Calculated properties

Task: estimate the r2SCAN+rVV10 result for RbGdHgSe3 (Cmcm).
Answer: principal EFG component Vzz at the Hg site -18.6 ×10²¹ V/m², Hg quadrupolar asymmetry parameter ηQ 0.35, absolute value of eQV_zz/h at the mercury nucleus 174 MHz and highest ν_NQR(Hg) 88.8 MHz

Task: estimate the r²SCAN result for PtRh2B2 (Cc, #9).
Answer: principal EFG component Vzz at the Pt site -9.70 ×10²¹ V/m² and Pt quadrupolar asymmetry parameter ηQ 0.65

Task: estimate the r²SCAN result for Bi6HgO20As4 (P-1, #2).
Answer: principal EFG component Vzz at the Hg site -32.3 ×10²¹ V/m², Hg quadrupolar asymmetry parameter ηQ 0.88, absolute value of eQV_zz/h at the mercury nucleus 302 MHz and highest ν_NQR(Hg) 169 MHz

Q: What does r²SCAN give for Ta6Ru5Pt (Immm)?
A: The principal EFG component Vzz at the Pt site is 8.38 ×10²¹ V/m² and the Pt quadrupolar asymmetry parameter ηQ is 0.22.

Q: What does r²SCAN give for Au2RuLa6O (P21/c, #14)?
A: The principal EFG component Vzz at the Au site is -15.5 ×10²¹ V/m² and the Au quadrupolar asymmetry parameter ηQ is 0.74.

Task: estimate the r²SCAN result for PtCo3 (Pmmm, #47).
Answer: principal EFG component Vzz at the Pt site 12.9 ×10²¹ V/m² and Pt quadrupolar asymmetry parameter ηQ 0.78

Q: What does r²SCAN give for IrRb3F7 (Cm, #8)?
A: The principal EFG component Vzz at the Ir site is -40.9 ×10²¹ V/m², the Ir quadrupolar asymmetry parameter ηQ is 0.10, the absolute value of eQV_zz/h at the iridium nucleus is 806 MHz and the highest ν_NQR(Ir) is 404 MHz.

Task: estimate the r²SCAN result for IrNi2Cr (I-4m2, #119).
Answer: principal EFG component Vzz at the Ir site 0.73 ×10²¹ V/m² and Ir quadrupolar asymmetry parameter ηQ 0.29

Q: What does r²SCAN give for HfFePt2 (I4/mmm)?
A: The principal EFG component Vzz at the Pt site is 1.92 ×10²¹ V/m² and the Pt quadrupolar asymmetry parameter ηQ is 0.00.

Task: estimate the r2SCAN+U result for FeAg2SbO6 (P21/c, #14).
Answer: principal EFG component Vzz at the Ag site -12.0 ×10²¹ V/m², Ag quadrupolar asymmetry parameter ηQ 0.38, principal EFG component Vzz at the Fe site 4.51 ×10²¹ V/m², Fe quadrupolar asymmetry parameter ηQ 0.63, principal EFG component Vzz at the Sb site 6.60 ×10²¹ V/m² and Sb quadrupolar asymmetry parameter ηQ 0.85

Q: What does r2SCAN+rVV10 give for Sr6NiRh (C2/m)?
A: The principal EFG component Vzz at the Ni site is 0.24 ×10²¹ V/m², the Ni quadrupolar asymmetry parameter ηQ is 0.62, the absolute value of eQV_zz/h at the nickel nucleus is 0.955 MHz, the highest ν_NQR(Ni) is 0.507 MHz, the principal EFG component Vzz at the Rh site is 0.23 ×10²¹ V/m² and the Rh quadrupolar asymmetry parameter ηQ is 0.49.

Q: What does r²SCAN give for AlPtRh (Pnma, #62)?
A: The principal EFG component Vzz at the Pt site is 7.77 ×10²¹ V/m² and the Pt quadrupolar asymmetry parameter ηQ is 0.55.

Task: estimate the r²SCAN result for AuTiHfN (Cmcm, #63).
Answer: principal EFG component Vzz at the Hf site -14.4 ×10²¹ V/m², Hf quadrupolar asymmetry parameter ηQ 0.57, absolute value of eQV_zz/h at the hafnium nucleus 1176 MHz and highest ν_NQR(Hf) 244 MHz

Task: estimate the r²SCAN result for InPt6W (P4/mmm, #123).
Answer: principal EFG component Vzz at the W site -1.24 ×10²¹ V/m²

Q: What does r2SCAN+rVV10 give for Rh2PtTe6 (P-31m, #162)?
A: The principal EFG component Vzz at the Pt site is 6.56 ×10²¹ V/m² and the Pt quadrupolar asymmetry parameter ηQ is 0.00.

Q: What does r²SCAN give for CaIrPtGa2 (P4/nmm)?
A: The principal EFG component Vzz at the Ir site is 26.9 ×10²¹ V/m², the Ir quadrupolar asymmetry parameter ηQ is 0.00, the absolute value of eQV_zz/h at the iridium nucleus is 531 MHz, the highest ν_NQR(Ir) is 266 MHz, the principal EFG component Vzz at the Pt site is -7.95 ×10²¹ V/m² and the Pt quadrupolar asymmetry parameter ηQ is 0.00.

Task: estimate the r2SCAN+rVV10 result for Bi2IrY6 (P-62m, #189).
Answer: principal EFG component Vzz at the Ir site 22.2 ×10²¹ V/m², Ir quadrupolar asymmetry parameter ηQ 0.00, absolute value of eQV_zz/h at the iridium nucleus 437 MHz and highest ν_NQR(Ir) 219 MHz

Task: estimate the r²SCAN result for La2MnAuC (P4/mmm).
Answer: principal EFG component Vzz at the C site -1.08 ×10²¹ V/m²

Task: estimate the r²SCAN result for AuPtY (I4mm, #107).
Answer: principal EFG component Vzz at the Pt site -15.1 ×10²¹ V/m², Pt quadrupolar asymmetry parameter ηQ 0.00, principal EFG component Vzz at the Au site -13.9 ×10²¹ V/m² and Au quadrupolar asymmetry parameter ηQ 0.00

Q: What does r²SCAN give for AuCo4Sc5 (P4/mmm, #123)?
A: The principal EFG component Vzz at the Au site is -23.0 ×10²¹ V/m², the Au quadrupolar asymmetry parameter ηQ is 0.00, the absolute value of eQV_zz/h at the gold nucleus is 305 MHz and the highest ν_NQR(Au) is 152 MHz.

Q: What does r²SCAN give for BaIrZn2Sn (P4/mmm)?
A: The principal EFG component Vzz at the Ir site is 7.35 ×10²¹ V/m² and the Ir quadrupolar asymmetry parameter ηQ is 0.00.

Task: estimate the r2SCAN+U result for RbUS2O8 (P63/mmc, #194).
Answer: principal EFG component Vzz at the Rb site 1.26 ×10²¹ V/m², absolute value of eQV_zz/h at the rubidium nucleus 4.06 MHz, highest ν_NQR(Rb) 2.03 MHz and principal EFG component Vzz at the S site 0.51 ×10²¹ V/m²

Task: estimate the r²SCAN result for Sc4FePt3 (P4/mmm).
Answer: principal EFG component Vzz at the Fe site -0.84 ×10²¹ V/m²

Task: estimate the r²SCAN result for Pt2CoMn (P4/mmm, #123).
Answer: principal EFG component Vzz at the Pt site 14.0 ×10²¹ V/m² and Pt quadrupolar asymmetry parameter ηQ 0.12